Computed values

DFT (r2SCAN) run on NiGa4 (space group Im-3m) finished: principal component of the electric field gradient at the nickel site = 0.00 ×10²¹ V/m², principal component of the electric field gradient at the gallium site = -10.4 ×10²¹ V/m², asymmetry parameter of the electric field gradient at Ga = 0.00, magnitude of e²qQ/h at the Ga site = 43.1 MHz, highest zero-field quadrupole resonance frequency of the Ga nuclei = 21.5 MHz
r2SCAN+rVV10 run on Y2In3NpTe6 (yttrium indium neptunium telluride) (space group #12) finished: principal component of the electric field gradient at the yttrium site = -0.60 ×10²¹ V/m², asymmetry parameter of the electric field gradient at Y = 0.29